Computed values

r2SCAN+rVV10 gives Zr$_2$As$_4$O$_{13}$F$_2$ (No. 5) a calculated direct band gap of 5.03 eV.
r²SCAN gives U$_3$CS (No. 5) (remark: the magnetic order is undecided) a net magnetization of 0.68 μB/atom.